Relaxed structures from a DFT study of the reaction Si2H6* → 2 SiH3* on Mo(321) precovered with 7.2 Cl per nm²

They can include metastable forms and reference structures, such as a clean host or a free molecule. Learned potentials proposed many of the starting structures, and made any amorphous part.

A slab (Cl8Mo66), relaxed in rev-vdW-DF2 with the first 30 atoms held:
74
Lattice="9.9571 0 0 -1.9914 11.1768 0 0 0 25" pbc="T T F"
Mo 0 0 6
Mo 7.966 1.863 6
Mo 5.974 3.726 6
Mo 3.983 5.588 6
Mo 1.991 7.451 6
Mo 0 9.314 6
Mo 2.987 0.532 6.841
Mo 0.996 2.395 6.841
Mo 8.961 4.258 6.841
Mo 6.97 6.121 6.841
Mo 4.978 7.983 6.841
Mo 2.987 9.846 6.841
Mo 5.974 1.065 7.683
Mo 3.983 2.927 7.683
Mo 1.991 4.79 7.683
Mo 0 6.653 7.683
Mo 7.966 8.516 7.683
Mo 5.974 10.379 7.683
Mo 8.961 1.597 8.525
Mo 6.97 3.46 8.525
Mo 4.978 5.322 8.525
Mo 2.987 7.185 8.525
Mo 0.996 9.048 8.525
Mo -0.996 10.911 8.525
Mo 3.983 0.266 9.366
Mo 1.991 2.129 9.366
Mo 0 3.992 9.366
Mo 7.966 5.854 9.366
Mo 5.974 7.717 9.366
Mo 3.983 9.58 9.366
Mo 6.982 0.787 10.218
Mo 4.996 2.665 10.217
Mo 2.999 4.532 10.225
Mo 1.015 6.396 10.205
Mo -0.97 8.265 10.223
Mo 6.993 10.116 10.205
Mo 7.991 3.165 11.018
Mo 6.007 5.043 11.049
Mo 0.04 1.301 11.052
Mo 4.014 6.909 11.08
Mo 2.04 8.771 11.116
Mo 0.043 10.645 11.061
Mo 0.989 3.74 11.841
Mo 6.993 7.459 11.805
Mo 5.002 0.008 11.918
Mo 3.001 1.855 11.902
Mo -0.982 5.578 11.896
Mo 4.999 9.297 11.928
Mo 7.975 0.518 12.74
Mo 5.99 2.362 12.745
Mo 4 4.165 12.734
Mo -0.003 7.926 12.714
Mo 1.967 6.044 12.807
Mo 7.99 9.778 12.781
Mo 6.951 4.851 13.417
Mo 1.039 1.185 13.467
Mo 8.959 2.94 13.465
Mo 5.006 6.629 13.495
Mo 3.005 8.572 13.57
Mo 1.024 10.409 13.573
Mo -0.072 5.302 14.297
Mo 7.91 7.159 14.315
Mo 6.059 8.906 14.277
Mo 4.094 10.989 14.335
Mo 4.031 1.696 14.398
Mo 1.887 3.385 14.354
Cl 3.119 6.579 15.117
Cl -1.042 10.582 15.122
Cl 2.127 9.605 15.695
Cl -0.26 3.375 15.887
Cl 5.914 1.611 15.994
Cl -0.687 6.76 16.255
Cl 5.481 9.958 16.304
Cl 3.039 2.789 16.387
